DFT-LDA gives TiCuAl6 (P4/mmm) (remark: doubtful: it includes the strain energy of another functional's geometry) a formation energy of -0.18 eV atom⁻¹.
GGA-PBEsol gives Y2SeH4 (R-3m, no. 166) (using the Y2SH4 cell parameters) (remark: without LO-TO splitting) a highest Γ-point phonon frequency of 1274 cm⁻¹.
HSE predicts that CoPtB2 (Amm2, no. 38) has a formation energy of 0.02 eV atom⁻¹.
PET-OMat-S (machine-learned potential) gives Rb2NaInI4 (P2/m, no. 10) a minimum optical phonon frequency ω_min at the Γ point (imaginary modes negative) of 23.74 cm⁻¹.
r²SCAN gives AgNi2AlO4 (I-42m) (+1.2% biaxial strain in the (110) plane) an average volume per atom of 11.6 Å³ per atom.
PET-MAD-S 1.6 (machine-learned potential) predicts that ordered Ga0.2Al0.8P (I-4, no. 82) (remark: without LO-TO splitting) has a highest Γ-point phonon frequency of 434 cm⁻¹.
evGW0@PBEsol gives MgZn3S2Se2 (Amm2, no. 38) a calculated lowest direct bandgap of 3.100 eV.
HSE predicts that Sc2Pd2LiAu (Amm2) has an average volume per atom of 17.3 Å³ per atom.
HSE gives PdNi2Tl (P4/mmm) (remark: doubtful) an average volume per atom of 15.4 Å³ per atom.
PET-OMat-S (machine-learned potential) predicts that Na2ZnSnSeS3 (Cm, no. 8) has a formation energy of -0.78 eV atom⁻¹.
r²SCAN+D3(BJ) predicts that CuIn3P2Se2 (P-4m2) has a calculated lowest direct bandgap of 0.165 eV.
MACE-MPA-0 (machine-learned potential) predicts that Zn4Ag4Ge (I4/mmm, no. 139) has a formation energy of 0.02 eV atom⁻¹.
PET-OMat-S (machine-learned potential) predicts that NaLi2BiI6 (R3, no. 146) has a formation energy of -1.03 eV atom⁻¹.
HSE predicts that AgLaSn (P4/nmm, no. 129) has a D(E) averaged from about 0.2 eV below to about 0.2 eV above E_F of 0.243 states/eV per atom.
GGA-PBEsol gives ZnHgSn2As4 (I-4, no. 82) a formation energy of -0.07 eV atom⁻¹.
rVV10 gives mercury(II) iodide (Cmc21, no. 36) (under an applied pressure of 2 GPa) a minimum optical phonon frequency ω_min at the Γ point (imaginary modes negative) of 15.06 cm⁻¹.